At the r2SCAN+rVV10 level, Sc2Nb2C3 (R-3m) shows a density of 5.49 g/cm³, an energy above competing phases of 27 meV/atom, a cohesive energy of 7.18 eV/atom and a states at Fermi level of 0.22 per eV per atom.
According to r2SCAN, Li$_{2}$MgSiPo$_{4}$ (I$\bar{4}$) has a density of 5.52 g/cm³, an energy above competing phases of 70 meV/atom and a cohesive energy of 2.79 eV/atom.
At the r2SCAN+rVV10 level, Ba(IO$_{3}$)(NO$_{3}$) (Cm) shows a density of 4.20 g/cm³ and a cohesive energy of 3.98 eV/atom.
According to r2SCAN, Th$_{2}$ZnSi$_{3}$ (Imm2) has a density of 8.18 g/cm³, a cohesive energy of 5.21 eV/atom and a states at Fermi level of 0.59 per eV per atom.
At the r2SCAN+rVV10 level, Hg$_{2}$GeTe$_{4}$ (I$\bar{4}$) shows a density of 7.17 g/cm³, an energy above competing phases of -17 meV/atom and a cohesive energy of 2.35 eV/atom.
According to r2SCAN+rVV10, Rb$_{2}$CuSbCl$_{6}$ (Fm$\bar{3}$m) has a density of 3.54 g/cm³, an energy above competing phases of 19 meV/atom and a cohesive energy of 3.16 eV/atom.
According to r2SCAN, CuZn2AlS4 (Pmn21) has a density of 3.82 g/cm³, an energy above competing phases of 5 meV/atom and a cohesive energy of 3.75 eV/atom.
According to r2SCAN, YSn$_{4}$Sb$_{5}$ (R$\bar{3}$m) has a density of 6.61 g/cm³, a cohesive energy of 3.18 eV/atom and a states at Fermi level of 0.254 per eV per atom.
At the r2SCAN level, ZrTc$_{2}$ (I4$_{1}$/amd) shows a density of 9.35 g/cm³, a cohesive energy of 6.40 eV/atom and a states at Fermi level of 1.162 per eV per atom.
According to r2SCAN, Ba$_{2}$CaF$_{6}$ (Immm) has a density of 4.51 g/cm³, an energy above competing phases of 43 meV/atom and a cohesive energy of 5.43 eV/atom.
According to PBEsol, Ba7PbCl16 (Fm-3m) has a density of 3.88 g/cm³.
At the vdW-DF-cx level, BiMoO$_{4}$(IO$_{3}$) (P3) shows a density of 5.81 g/cm³.